Relaxed structures from a DFT study of Cr on Mo's site beside an adatom of H in free-standing monolayer 2H-MoTe2

They can include metastable forms and reference structures, such as a clean host or a free molecule. Learned potentials proposed many of the starting structures, and made any amorphous part.

A slab (CrHMo35Te72, charge +2, net moment 1 μB), relaxed in r2SCAN+rVV10:
109
Lattice="21.2375 0 0 -10.6187 18.3922 0 0 0 20" pbc="T T F"
Te 0.004 2.034 8.249
Te 3.54 2.046 8.165
Te 7.083 2.043 8.169
Te 10.625 2.044 8.175
Te 14.162 2.038 8.212
Te -1.77 5.117 8.177
Te 1.774 5.122 8.161
Te 5.312 5.105 8.171
Te 8.85 5.106 8.171
Te 12.391 5.102 8.181
Te 15.929 5.102 8.193
Te -3.539 8.17 8.176
Te 0.004 8.171 8.175
Te 3.545 8.172 8.167
Te 7.083 8.171 8.163
Te 10.619 8.167 8.167
Te 14.157 8.167 8.169
Te -5.307 11.232 8.166
Te -1.767 11.238 8.168
Te 1.774 11.238 8.167
Te 5.315 11.233 8.18
Te 8.844 11.233 8.181
Te 12.39 11.233 8.173
Te -7.071 14.295 8.164
Te -3.536 14.304 8.173
Te 0.008 14.303 8.176
Te 3.544 14.302 8.198
Te 7.073 14.301 8.197
Te 10.616 14.292 8.182
Te -8.865 17.379 8.246
Te -5.296 17.362 8.154
Te -1.766 17.373 8.174
Te 1.775 17.374 8.195
Te 17.698 2.03 8.259
Te 5.313 17.366 8.253
Te 8.859 17.385 8.301
Cr 0.01 0.018 10.013
Mo 3.606 0.013 9.975
Mo 7.072 -0.001 9.967
Mo 10.613 0.006 9.979
Mo 14.142 -0.002 10.022
Mo -1.775 3.12 10.013
Mo 1.815 3.112 9.984
Mo 5.305 3.055 9.968
Mo 8.853 3.06 9.97
Mo 12.381 3.064 9.99
Mo 15.913 3.08 10.019
Mo -3.535 6.135 9.985
Mo 0.006 6.124 9.976
Mo 3.541 6.13 9.968
Mo 7.079 6.134 9.966
Mo 10.618 6.128 9.97
Mo 14.158 6.134 9.978
Mo -1.767 9.197 9.968
Mo 1.777 9.198 9.966
Mo 5.316 9.182 9.969
Mo 8.85 9.184 9.969
Mo 12.387 9.19 9.967
Mo 15.925 9.191 9.968
Mo 3.539 12.245 9.978
Mo 10.62 12.247 9.977
Mo -7.069 12.256 9.968
Mo -3.54 12.257 9.965
Mo 0.003 12.255 9.969
Mo 7.078 12.256 9.988
Mo -5.313 15.33 9.968
Mo -1.764 15.326 9.969
Mo 1.764 15.326 9.987
Mo 5.309 15.302 10.02
Mo 8.851 15.261 10.015
Mo 12.404 15.27 9.984
Mo 17.662 -0.001 10.112
Te -8.821 17.371 11.736
Te 3.555 2.047 11.785
Te 7.081 2.043 11.765
Te 10.606 2.045 11.782
Te 0.031 2.053 11.761
Te 14.132 2.058 11.81
Te 17.701 2.182 11.83
Te 1.784 5.135 11.789
Te 5.315 5.107 11.761
Te 8.846 5.108 11.764
Te 12.381 5.118 11.776
Te 15.917 5.148 11.794
Te -1.756 5.161 11.805
Te -3.539 8.188 11.771
Te 0.007 8.182 11.763
Te 3.544 8.172 11.766
Te 7.083 8.166 11.771
Te 10.62 8.168 11.768
Te 14.155 8.18 11.771
Te -5.304 11.233 11.767
Te -1.771 11.239 11.765
Te 1.765 11.228 11.772
Te 5.307 11.216 11.774
Te 8.852 11.217 11.773
Te 12.399 11.226 11.766
Te -7.056 14.286 11.783
Te -3.537 14.3 11.761
Te -0.01 14.293 11.774
Te 3.51 14.265 11.791
Te 7.076 14.265 11.82
Te 10.647 14.258 11.801
Te 5.169 17.282 11.846
Te 8.997 17.314 11.78
Te -5.287 17.36 11.784
Te -1.78 17.369 11.767
Te 1.725 17.362 11.796
H 7.03 18.34 11.844

A slab (CrHMo35Te72, charge +2, net moment 1 μB), relaxed in r2SCAN+rVV10:
109
Lattice="21.2375 0 0 -10.6187 18.3922 0 0 0 20" pbc="T T F"
Te 7.087 2.044 7.525
Te 10.617 2.046 7.519
Te 14.16 2.043 7.546
Te 3.555 2.052 7.528
Te 17.688 2.063 7.504
Te -1.77 5.121 7.527
Te 1.778 5.119 7.521
Te 5.314 5.111 7.525
Te 8.853 5.109 7.522
Te 12.388 5.108 7.522
Te 15.923 5.115 7.526
Te -3.539 8.174 7.525
Te 0.001 8.175 7.529
Te 3.543 8.176 7.523
Te 7.082 8.167 7.518
Te 10.619 8.169 7.52
Te 14.161 8.173 7.522
Te -5.308 11.236 7.524
Te -1.766 11.24 7.524
Te 1.772 11.238 7.52
Te 5.307 11.227 7.517
Te 8.849 11.237 7.541
Te 12.395 11.227 7.524
Te -7.068 14.298 7.525
Te -3.536 14.303 7.528
Te 0.001 14.305 7.52
Te 3.55 14.31 7.55
Te 7.062 14.276 7.49
Te 10.632 14.281 7.503
Te -5.296 17.37 7.519
Te -1.764 17.372 7.525
Te 1.762 17.372 7.519
Te 5.278 17.367 7.491
Te 0.007 2.046 7.57
Te -8.845 17.376 7.569
Te 8.861 17.378 7.669
Mo 3.584 0.013 9.334
Mo 7.086 -0.002 9.324
Mo 10.624 0.007 9.322
Cr 0.122 0.072 9.346
Mo 17.533 0.068 9.336
Mo 1.805 3.096 9.335
Mo 5.321 3.07 9.326
Mo 8.853 3.068 9.322
Mo 12.378 3.066 9.324
Mo 15.949 3.078 9.331
Mo 19.43 3.088 9.333
Mo 0.007 6.128 9.328
Mo 3.544 6.137 9.324
Mo 7.083 6.129 9.321
Mo 10.623 6.13 9.321
Mo 14.155 6.134 9.323
Mo 17.692 6.13 9.327
Mo -5.308 9.194 9.323
Mo -1.772 9.198 9.323
Mo 1.773 9.197 9.322
Mo 5.318 9.192 9.32
Mo 8.847 9.184 9.321
Mo 12.389 9.186 9.321
Mo 3.546 12.243 9.321
Mo -3.539 12.256 9.322
Mo 0.008 12.263 9.321
Mo 7.055 12.266 9.326
Mo 10.64 12.265 9.327
Mo 14.159 12.255 9.324
Mo 8.827 15.15 9.334
Mo -5.306 15.332 9.325
Mo -1.765 15.327 9.322
Mo 1.757 15.339 9.322
Mo 12.389 15.282 9.329
Mo 5.358 15.353 9.326
Mo 3.536 18.365 9.329
Te 8.861 17.376 10.821
Te 7.091 2.044 11.122
Te 10.615 2.046 11.125
Te 14.152 2.045 11.109
Te 0.013 2.068 11.108
Te 3.563 2.056 11.135
Te -1.771 5.128 11.131
Te 1.782 5.13 11.136
Te 5.317 5.115 11.122
Te 8.853 5.11 11.119
Te 12.386 5.11 11.122
Te 15.919 5.123 11.127
Te -3.539 8.178 11.123
Te 0.002 8.18 11.12
Te 3.545 8.179 11.12
Te 7.082 8.167 11.123
Te 10.618 8.169 11.121
Te 14.159 8.174 11.122
Te -5.306 11.236 11.122
Te -1.765 11.242 11.119
Te 1.771 11.238 11.122
Te 5.302 11.223 11.127
Te 8.848 11.23 11.107
Te 12.398 11.221 11.123
Te -7.063 14.293 11.128
Te -3.533 14.301 11.118
Te 0 14.303 11.123
Te 3.546 14.307 11.096
Te -8.822 17.369 11.106
Te -5.285 17.367 11.135
Te -1.763 17.37 11.12
Te 1.755 17.369 11.129
Te 17.681 2.077 11.161
Te 7.05 14.264 11.164
Te 10.641 14.267 11.156
Te 5.262 17.36 11.168
H 8.818 17.354 12.51

A slab (CrHMo35Te72, charge +2, net moment 1 μB), relaxed in r2SCAN+rVV10:
109
Lattice="21.2375 0 0 -10.6187 18.3922 0 0 0 20" pbc="T T F"
Te 3.547 2.048 8.2
Te 7.083 2.045 8.186
Te 10.622 2.049 8.173
Te 14.165 2.046 8.189
Te 17.702 2.043 8.198
Te -1.766 5.113 8.186
Te 1.773 5.111 8.186
Te 5.313 5.111 8.189
Te 8.855 5.112 8.179
Te 12.391 5.11 8.179
Te 15.93 5.109 8.192
Te -3.54 8.171 8.184
Te 0.002 8.17 8.192
Te 3.546 8.173 8.183
Te 7.085 8.174 8.179
Te 10.621 8.178 8.183
Te 14.16 8.175 8.179
Te -5.311 11.237 8.185
Te -1.766 11.239 8.179
Te 1.773 11.237 8.18
Te 5.314 11.237 8.185
Te 8.856 11.244 8.199
Te 12.388 11.242 8.201
Te -7.067 14.297 8.185
Te -3.542 14.305 8.195
Te 0.002 14.305 8.176
Te 3.548 14.307 8.195
Te 7.072 14.293 8.186
Te 10.62 14.312 8.215
Te -5.305 17.37 8.188
Te -1.764 17.374 8.178
Te 1.772 17.372 8.178
Te 5.308 17.368 8.188
Te 0.001 2.008 8.302
Te -8.87 17.374 8.309
Te 8.87 17.373 8.311
Mo 3.605 0.024 10.021
Mo 10.625 0.009 9.974
Mo 14.152 -0.001 9.985
Mo 17.631 0.023 10.023
Mo 1.817 3.103 10.015
Mo 5.319 3.069 9.992
Mo 8.856 3.067 9.977
Mo 12.388 3.064 9.977
Mo 15.936 3.066 9.994
Mo 19.424 3.107 10.016
Mo -3.533 6.13 9.988
Mo 0.004 6.122 9.994
Mo 3.539 6.134 9.987
Mo 7.087 6.133 9.98
Mo 10.624 6.134 9.978
Mo 14.155 6.136 9.981
Mo -1.774 9.199 9.981
Mo 1.778 9.195 9.98
Mo 5.319 9.194 9.981
Mo 8.848 9.194 9.985
Mo 12.394 9.188 9.985
Mo 15.927 9.193 9.981
Mo -3.536 12.25 9.981
Mo -7.071 12.264 9.993
Mo 0.004 12.263 9.977
Mo 3.54 12.254 9.981
Mo 7.076 12.257 9.993
Mo 10.622 12.268 10.005
Mo -5.316 15.33 9.996
Mo -1.762 15.331 9.978
Mo 1.766 15.329 9.978
Mo 5.324 15.33 9.996
Mo 8.813 15.252 10.028
Mo 12.427 15.254 10.027
Mo -3.529 18.39 9.984
Cr 10.621 18.377 10.086
H 10.614 17.861 11.727
Te 7.098 2.047 11.78
Te 10.621 2.047 11.777
Te 14.149 2.048 11.78
Te 0.002 2.09 11.773
Te 3.572 2.069 11.819
Te 17.677 2.064 11.824
Te -1.773 5.142 11.811
Te 1.782 5.14 11.81
Te 5.321 5.121 11.781
Te 8.857 5.11 11.776
Te 12.388 5.109 11.776
Te 15.922 5.119 11.781
Te -3.54 8.178 11.781
Te 0.002 8.183 11.777
Te 3.547 8.18 11.781
Te 7.083 8.17 11.783
Te 10.62 8.17 11.781
Te 14.162 8.172 11.784
Te -5.299 11.229 11.784
Te -1.762 11.24 11.78
Te 1.769 11.238 11.778
Te 5.302 11.228 11.784
Te 8.848 11.227 11.789
Te 12.396 11.226 11.787
Te -7.034 14.268 11.827
Te -3.525 14.299 11.774
Te 0.002 14.304 11.777
Te 3.53 14.3 11.775
Te 7.039 14.263 11.827
Te 10.62 14.287 11.826
Te -8.705 17.306 11.822
Te 8.703 17.301 11.824
Te -5.255 17.364 11.811
Te -1.752 17.373 11.776
Te 1.759 17.37 11.778
Te 5.257 17.361 11.814

A slab (CrHMo35Te72, charge +2, net moment 3 μB), relaxed in r2SCAN+rVV10:
109
Lattice="21.2375 0 0 -10.6187 18.3922 0 0 0 20" pbc="T T F"
Te 10.631 2.047 7.541
Te 0.011 2.126 7.466
Te 3.576 2.064 7.495
Te 7.106 2.051 7.528
Te -1.783 5.114 7.544
Te 1.79 5.144 7.517
Te 5.33 5.129 7.528
Te 8.862 5.116 7.529
Te 0 8.18 7.541
Te 3.547 8.191 7.529
Te 7.089 8.183 7.542
Te 14.156 8.172 7.542
Te -1.769 11.239 7.54
Te 1.772 11.245 7.548
Te -7.083 14.291 7.546
Te -3.535 14.302 7.541
Te 0.006 14.305 7.547
Te -8.775 17.339 7.463
Te -5.271 17.37 7.517
Te -1.753 17.368 7.529
Te 14.17 2.037 7.575
Te 17.694 1.998 7.586
Te 12.394 5.109 7.555
Te 15.926 5.094 7.56
Te -3.546 8.171 7.555
Te 10.623 8.178 7.554
Te -5.314 11.235 7.554
Te 5.314 11.242 7.559
Te 12.375 11.244 7.56
Te 8.85 11.252 7.578
Te 3.554 14.312 7.588
Te 7.071 14.305 7.59
Te 10.578 14.323 7.583
Te 1.775 17.373 7.56
Te 5.305 17.36 7.588
Te 8.901 17.4 7.862
Cr 0.318 0.18 9.184
Mo 3.576 0.024 9.296
Mo 7.103 0.003 9.325
Mo 10.612 0.006 9.343
Mo 1.81 3.086 9.296
Mo 5.323 3.074 9.314
Mo 8.863 3.079 9.333
Mo 19.456 3.073 9.35
Mo 0.003 6.126 9.33
Mo 7.099 6.135 9.333
Mo 10.616 6.129 9.344
Mo 3.555 6.151 9.326
Mo -1.769 9.2 9.342
Mo 1.777 9.195 9.339
Mo 5.312 9.188 9.344
Mo 15.913 9.188 9.348
Mo -3.535 12.259 9.342
Mo -0.005 12.259 9.345
Mo -5.311 15.333 9.329
Mo -1.766 15.333 9.338
Mo 12.384 15.313 9.35
Mo 12.392 3.062 9.353
Mo 15.944 3.062 9.376
Mo 14.165 6.139 9.351
Mo 17.692 6.12 9.351
Mo 8.849 9.197 9.353
Mo 12.4 9.196 9.351
Mo 3.539 12.249 9.359
Mo 7.067 12.262 9.376
Mo 10.627 12.279 9.377
Mo 14.148 12.258 9.351
Mo 1.76 15.331 9.359
Mo 5.324 15.335 9.408
Mo 3.538 18.382 9.376
Mo 17.555 0.021 9.47
Mo 8.803 15.191 9.471
Te 0.027 2.027 11.078
Te 10.611 2.049 11.144
Te 3.56 2.055 11.107
Te 7.088 2.052 11.119
Te -1.76 5.123 11.143
Te 1.79 5.11 11.117
Te 5.322 5.113 11.12
Te 8.852 5.11 11.143
Te 12.386 5.114 11.144
Te -3.539 8.176 11.141
Te 0.005 8.17 11.132
Te 3.54 8.171 11.141
Te 7.08 8.164 11.144
Te 10.623 8.168 11.144
Te -5.306 11.239 11.142
Te -1.772 11.238 11.146
Te 1.758 11.229 11.146
Te -7.063 14.307 11.141
Te -3.541 14.311 11.131
Te -0.015 14.301 11.146
Te -8.852 17.402 11.081
Te -5.299 17.387 11.116
Te -1.773 17.372 11.14
Te 14.147 2.051 11.163
Te 17.704 2.083 11.211
Te 15.924 5.121 11.16
Te 14.159 8.174 11.159
Te 5.294 11.209 11.158
Te 8.852 11.225 11.161
Te 12.398 11.229 11.16
Te 7.014 14.222 11.239
Te 3.511 14.288 11.162
Te 10.657 14.29 11.215
Te 1.737 17.372 11.156
Te 5.206 17.354 11.241
Te 8.721 17.293 11.293
H 7.72 16.723 12.537

A slab (CrHMo35Te72, charge +2, net moment 3 μB), relaxed in r2SCAN+rVV10:
109
Lattice="21.2375 0 0 -10.6187 18.3922 0 0 0 20" pbc="T T F"
Te 3.543 2.037 8.143
Te -1.777 5.133 8.131
Te 1.766 5.114 8.14
Te 3.544 8.175 8.148
Te 7.077 8.179 8.149
Te -5.306 11.235 8.148
Te -1.766 11.238 8.147
Te -5.286 17.365 8.144
Te 7.081 2.048 8.154
Te 14.151 2.04 8.206
Te 17.679 2.038 8.24
Te 10.617 2.051 8.16
Te 5.305 5.111 8.156
Te 8.845 5.112 8.154
Te 12.38 5.107 8.173
Te 15.923 5.109 8.185
Te -3.547 8.174 8.162
Te 0.003 8.171 8.162
Te 10.613 8.178 8.152
Te 14.149 8.173 8.152
Te 1.771 11.24 8.151
Te 5.314 11.243 8.16
Te 8.841 11.25 8.173
Te 12.383 11.24 8.156
Te -7.066 14.289 8.152
Te -3.532 14.301 8.155
Te 0.007 14.305 8.157
Te 3.545 14.306 8.193
Te 7.073 14.32 8.181
Te 10.62 14.314 8.164
Te -8.809 17.348 8.152
Te -1.764 17.37 8.153
Te 1.762 17.378 8.186
Te 5.286 17.369 8.221
Te -0.016 2.015 8.268
Te 8.857 17.432 8.338
Mo 7.089 0 9.949
Mo 5.301 3.059 9.949
Mo 3.527 6.133 9.949
Mo 7.075 6.138 9.95
Mo -1.772 9.202 9.95
Mo 1.781 9.199 9.948
Mo -3.534 12.253 9.948
Mo -5.305 15.327 9.949
Mo 3.583 -0.001 9.954
Mo 10.598 0.014 9.965
Mo 1.833 3.11 9.961
Mo 8.848 3.067 9.955
Mo 12.372 3.064 9.98
Mo 15.904 3.086 10.01
Mo -1.831 3.178 9.991
Mo -3.523 6.133 9.968
Mo -0.01 6.111 9.956
Mo 10.606 6.141 9.956
Mo 14.149 6.145 9.965
Mo 5.311 9.197 9.953
Mo 8.845 9.192 9.954
Mo 12.384 9.196 9.953
Mo 15.914 9.198 9.952
Mo -7.073 12.248 9.951
Mo 3.539 12.238 9.963
Mo -0.001 12.259 9.952
Mo 7.066 12.274 9.974
Mo 10.625 12.272 9.962
Mo -8.826 15.3 9.964
Mo -1.762 15.325 9.953
Mo 1.755 15.324 9.974
Mo 5.311 15.327 10.011
Mo 8.851 15.256 9.999
Cr -10.421 18.314 9.981
Mo 3.516 18.386 10.014
Mo 17.568 0.02 10.11
Te 0.009 2.027 11.688
Te 7.075 2.047 11.747
Te 5.305 5.111 11.741
Te 0.005 8.179 11.738
Te 3.541 8.173 11.749
Te -3.535 14.298 11.744
Te 8.984 17.371 11.712
Te 3.555 2.038 11.765
Te 10.594 2.052 11.771
Te 14.121 2.061 11.8
Te 17.694 2.198 11.828
Te 1.774 5.124 11.769
Te 8.838 5.115 11.751
Te 12.37 5.126 11.76
Te -1.76 5.176 11.811
Te 15.913 5.159 11.777
Te -3.545 8.193 11.751
Te 7.076 8.174 11.753
Te 10.613 8.18 11.755
Te 14.148 8.188 11.76
Te -5.303 11.238 11.751
Te -1.769 11.238 11.752
Te 1.76 11.227 11.755
Te 5.306 11.225 11.765
Te 8.85 11.234 11.751
Te 12.393 11.234 11.752
Te -7.053 14.284 11.757
Te -0.014 14.292 11.762
Te 3.508 14.26 11.771
Te 7.08 14.283 11.81
Te 10.653 14.286 11.786
Te -8.774 17.345 11.781
Te -5.281 17.363 11.756
Te -1.782 17.365 11.757
Te 1.704 17.364 11.781
H 6.863 18.357 11.836
Te 5.12 17.267 11.869

A slab (CrHMo35Te72, charge +2, net moment 1 μB), relaxed in r2SCAN+rVV10:
109
Lattice="21.2375 0 0 -10.6187 18.3922 0 0 0 20" pbc="T T F"
Te 7.074 2.048 8.173
Te 10.619 2.049 8.176
Te 14.156 2.042 8.213
Te 3.533 2.05 8.168
Te -1.775 5.119 8.184
Te 1.767 5.127 8.164
Te 5.306 5.111 8.173
Te 8.844 5.11 8.173
Te 12.384 5.106 8.182
Te 15.924 5.107 8.196
Te -3.546 8.174 8.178
Te -0.002 8.176 8.179
Te 3.539 8.176 8.173
Te 7.076 8.175 8.165
Te 10.614 8.173 8.17
Te 14.151 8.171 8.172
Te -5.312 11.237 8.168
Te -1.772 11.242 8.171
Te 1.768 11.243 8.171
Te 5.309 11.239 8.183
Te 8.838 11.238 8.184
Te 12.384 11.239 8.176
Te -7.076 14.298 8.164
Te -3.543 14.309 8.177
Te 0.003 14.309 8.178
Te 3.539 14.306 8.203
Te 7.065 14.305 8.199
Te 10.61 14.299 8.186
Te -5.302 17.367 8.153
Te -1.772 17.376 8.176
Te 1.768 17.378 8.198
Te -0.001 2.037 8.255
Te 17.691 2.035 8.26
Te -8.869 17.382 8.251
Te 5.31 17.372 8.259
Te 8.854 17.387 8.303
Cr 0.004 0.02 10.017
Mo 3.605 0.018 9.978
Mo 7.066 0 9.969
Mo 10.606 0.013 9.981
Mo 14.134 0.003 10.023
Mo -1.785 3.117 10.018
Mo 1.809 3.119 9.989
Mo 5.298 3.065 9.971
Mo 8.847 3.062 9.971
Mo 12.375 3.068 9.991
Mo 15.907 3.084 10.021
Mo -3.54 6.141 9.988
Mo 0.003 6.129 9.98
Mo 3.534 6.13 9.971
Mo 7.073 6.139 9.968
Mo 10.612 6.134 9.971
Mo 14.15 6.137 9.98
Mo -1.775 9.2 9.971
Mo 1.771 9.204 9.97
Mo 5.312 9.189 9.972
Mo 8.842 9.187 9.971
Mo 12.384 9.195 9.969
Mo 15.918 9.197 9.971
Mo 3.532 12.247 9.982
Mo -7.075 12.261 9.97
Mo -3.545 12.259 9.968
Mo -0.002 12.262 9.972
Mo 7.072 12.262 9.992
Mo 10.613 12.254 9.979
Mo -5.323 15.338 9.97
Mo -1.768 15.33 9.971
Mo 1.759 15.33 9.99
Mo 5.304 15.306 10.024
Mo 8.84 15.264 10.019
Mo 12.404 15.269 9.986
Mo 17.663 0.005 10.115
Te -8.823 17.373 11.738
Te 7.074 2.047 11.765
Te 0.027 2.056 11.764
Te 3.55 2.051 11.789
Te 10.6 2.051 11.784
Te 14.125 2.062 11.812
Te 17.69 2.182 11.835
Te 1.778 5.14 11.795
Te 5.31 5.113 11.766
Te 8.841 5.112 11.765
Te 12.373 5.122 11.777
Te -1.762 5.163 11.806
Te 15.91 5.153 11.795
Te -3.546 8.193 11.774
Te 0.001 8.187 11.767
Te 3.539 8.176 11.767
Te 7.077 8.171 11.774
Te 10.615 8.173 11.77
Te 14.149 8.184 11.773
Te -5.31 11.239 11.769
Te -1.776 11.243 11.768
Te 1.758 11.234 11.777
Te 5.302 11.222 11.779
Te 8.847 11.221 11.776
Te 12.393 11.231 11.768
Te -7.06 14.289 11.788
Te -3.544 14.305 11.761
Te -0.015 14.299 11.778
Te 3.505 14.269 11.794
Te 7.068 14.269 11.826
Te 10.643 14.264 11.804
Te 5.167 17.292 11.847
Te 8.999 17.312 11.788
Te -5.291 17.364 11.789
Te -1.785 17.373 11.769
Te 1.718 17.368 11.798
H 7.059 18.322 11.846

A slab (CrHMo35Te72, net moment 1 μB), relaxed in r2SCAN+rVV10:
109
Lattice="21.2375 0 0 -10.6187 18.3922 0 0 0 20" pbc="T T F"
Te 7.094 2.043 7.542
Te 0.003 2.111 7.506
Te 3.553 2.051 7.533
Te 1.777 5.149 7.524
Te 5.317 5.122 7.543
Te -8.789 17.339 7.505
Te -5.271 17.356 7.524
Te 10.629 2.044 7.561
Te 14.164 2.04 7.592
Te 17.687 2.009 7.609
Te -1.782 5.117 7.567
Te 8.857 5.113 7.559
Te 12.393 5.108 7.572
Te 15.927 5.099 7.584
Te -3.545 8.174 7.57
Te -0.004 8.183 7.56
Te 3.543 8.189 7.553
Te 7.085 8.182 7.561
Te 10.621 8.178 7.572
Te 14.157 8.173 7.577
Te -5.312 11.235 7.57
Te -1.769 11.239 7.565
Te 1.772 11.247 7.564
Te 5.31 11.245 7.571
Te 8.849 11.246 7.592
Te 12.38 11.243 7.583
Te -7.078 14.29 7.568
Te -3.533 14.297 7.559
Te 0.008 14.303 7.564
Te 3.552 14.312 7.596
Te 7.08 14.311 7.608
Te 10.584 14.312 7.608
Te -1.755 17.365 7.553
Te 1.775 17.368 7.571
Te 5.315 17.367 7.608
Te 8.904 17.401 7.787
Cr 0.237 0.136 9.219
Mo 1.789 3.119 9.314
Mo 5.322 3.072 9.327
Mo 8.853 3.064 9.347
Mo 0.01 6.134 9.347
Mo 3.541 6.141 9.339
Mo 7.08 6.135 9.347
Mo -5.301 15.333 9.347
Mo -7.023 18.38 9.314
Mo -3.529 18.388 9.339
Mo 10.619 0.001 9.357
Mo 12.384 3.067 9.369
Mo 15.931 3.065 9.392
Mo 19.445 3.082 9.368
Mo -3.543 6.138 9.37
Mo 10.621 6.132 9.362
Mo 14.157 6.13 9.372
Mo -5.308 9.197 9.368
Mo -1.772 9.197 9.36
Mo 1.77 9.201 9.353
Mo 5.311 9.196 9.357
Mo 8.849 9.191 9.369
Mo 12.387 9.195 9.371
Mo -7.074 12.254 9.37
Mo -3.54 12.258 9.36
Mo 0.001 12.262 9.36
Mo 3.537 12.253 9.371
Mo 7.063 12.251 9.384
Mo 10.621 12.263 9.392
Mo -1.765 15.324 9.353
Mo 1.761 15.329 9.371
Mo 5.312 15.328 9.409
Mo 12.391 15.299 9.368
Mo 3.523 18.383 9.385
Mo 17.611 0.01 9.465
Mo 8.815 15.245 9.464
Te 0.024 2.032 11.09
Te 3.542 2.045 11.101
Te 7.076 2.044 11.132
Te 1.781 5.117 11.142
Te 5.308 5.105 11.132
Te 8.844 5.106 11.145
Te 0.004 8.173 11.146
Te 3.538 8.17 11.145
Te -3.538 14.308 11.146
Te -8.847 17.397 11.09
Te -5.296 17.376 11.142
Te -1.774 17.371 11.145
Te 10.608 2.044 11.154
Te 14.143 2.048 11.173
Te 17.702 2.079 11.208
Te -1.758 5.124 11.156
Te 12.383 5.11 11.163
Te 15.926 5.121 11.173
Te -3.536 8.18 11.164
Te 7.074 8.164 11.154
Te 10.618 8.168 11.163
Te 14.16 8.175 11.164
Te -5.303 11.24 11.164
Te -1.769 11.239 11.154
Te 1.762 11.232 11.158
Te 5.294 11.216 11.169
Te 8.845 11.224 11.173
Te 12.399 11.231 11.172
Te 7.031 14.241 11.223
Te -7.06 14.308 11.156
Te -0.01 14.301 11.158
Te 3.517 14.291 11.172
Te 10.652 14.29 11.208
Te 1.742 17.368 11.169
Te 5.23 17.36 11.223
Te 8.761 17.319 11.306
H 7.703 16.707 12.495

A slab (CrHMo35Te72, net moment 1 μB), relaxed in r2SCAN+rVV10:
109
Lattice="21.2375 0 0 -10.6187 18.3922 0 0 0 20" pbc="T T F"
Te 10.628 2.044 7.542
Te 14.159 2.04 7.54
Te 3.583 2.09 7.517
Te -1.762 5.108 7.527
Te 1.781 5.123 7.537
Te 8.858 5.112 7.54
Te 12.396 5.109 7.548
Te -3.538 8.171 7.548
Te 3.541 8.183 7.536
Te 7.083 8.179 7.547
Te 10.624 8.175 7.544
Te 14.161 8.172 7.537
Te -5.308 11.234 7.541
Te -1.773 11.238 7.536
Te 1.763 11.238 7.545
Te 5.3 11.234 7.541
Te 8.844 11.234 7.54
Te -7.068 14.299 7.507
Te -0.004 14.299 7.539
Te 3.526 14.297 7.54
Te 7.054 14.287 7.55
Te 10.6 14.296 7.533
Te 8.786 17.346 7.543
Te -5.276 17.379 7.51
Te -1.752 17.368 7.531
Te 1.762 17.364 7.544
Te 5.274 17.358 7.535
Te 0.03 2.012 7.63
Te 7.097 2.039 7.568
Te 17.7 2.033 7.558
Te 5.32 5.126 7.557
Te 15.937 5.104 7.551
Te 0.001 8.168 7.556
Te 12.391 11.247 7.567
Te -3.551 14.314 7.572
Te -8.882 17.425 7.691
Mo 10.618 -0.002 9.338
Mo 3.726 0.105 9.35
Mo -1.794 3.111 9.347
Mo 5.318 3.08 9.348
Mo 8.874 3.076 9.34
Mo 12.397 3.06 9.338
Mo 15.921 3.055 9.342
Mo -3.521 6.127 9.34
Mo -0.003 6.111 9.343
Mo 7.099 6.139 9.34
Mo 10.621 6.133 9.339
Mo 14.166 6.137 9.339
Mo 3.535 6.16 9.343
Mo -1.773 9.205 9.339
Mo 1.779 9.197 9.339
Mo 5.304 9.199 9.339
Mo 8.855 9.202 9.339
Mo 12.398 9.187 9.34
Mo 15.922 9.194 9.339
Mo -3.541 12.243 9.338
Mo 7.07 12.241 9.34
Mo -7.052 12.285 9.342
Mo -0.012 12.26 9.338
Mo 3.534 12.26 9.338
Mo 10.592 12.269 9.344
Mo 12.411 15.184 9.343
Mo -1.752 15.341 9.338
Mo 1.762 15.317 9.338
Mo 5.285 15.323 9.341
Mo 8.824 15.298 9.345
Mo -5.356 15.358 9.34
Mo -3.512 18.352 9.343
Mo 3.525 18.389 9.339
Mo 7.019 18.362 9.348
Mo 1.883 3.119 9.351
Cr 10.378 18.365 9.351
Te -8.88 17.435 10.802
Te 0.019 2.032 11.071
Te 7.105 2.039 11.119
Te 10.63 2.043 11.135
Te 14.156 2.04 11.139
Te 17.693 2.036 11.133
Te 5.323 5.134 11.13
Te 8.86 5.113 11.14
Te 12.396 5.109 11.128
Te 15.935 5.106 11.129
Te -3.539 8.173 11.13
Te 0 8.172 11.124
Te 3.541 8.187 11.144
Te 7.083 8.18 11.132
Te 10.624 8.174 11.134
Te 14.162 8.172 11.14
Te -5.304 11.231 11.138
Te -1.772 11.239 11.14
Te 1.762 11.239 11.131
Te 5.298 11.234 11.137
Te 8.84 11.231 11.142
Te 12.392 11.242 11.117
Te -3.548 14.312 11.106
Te -0.004 14.298 11.137
Te 3.524 14.296 11.137
Te 7.05 14.283 11.135
Te -1.747 17.365 11.148
Te 1.761 17.363 11.132
Te 3.589 2.1 11.182
Te -1.766 5.117 11.159
Te 1.781 5.133 11.154
Te -7.06 14.292 11.174
Te 10.595 14.289 11.154
Te 8.77 17.338 11.157
Te -5.262 17.373 11.175
Te 5.265 17.356 11.15
H -8.81 17.36 12.493
